Calculated properties

With PET-MAD-S 1.6 (machine-learned potential), we obtain for InW$_{3}$ [Fm$\bar{3}$m] (remark: doubtful: the cell and its end members may not have kept one structure) a mixing energy relative to W and In in the Im$\bar{3}$m structure of 588.8 meV/atom.